DFT results

a 3-atom Ti cluster on bare TiN(111), ending in Ti (lowest flat-lying form) was studied in DFT (PBEsol) (remark: includes a change of the slab's own moment; the slab's magnetism may be an artefact), where its minimum Ti–Ti distance within the cluster equals 2.69 Å, its distance to the nearest surface Ti atom equals 2.59 Å, its Hirshfeld-partitioned net spin moment on the supported cluster equals 2.1 Bohr magnetons and its cluster–support adhesion energy, E$_{adh}$ (gas-phase cluster fixed in the adsorbed geometry as reference, positive for binding) equals 10.76 eV.